4H-ZnS by r2SCAN meta-GGA → energy relative to the R3m (form 1) phase -0.15 meV/atom
hawleyite (CdS) by Stillinger-Weber (force field) → energy relative to the R3m (form 1) phase 0.00 meV/atom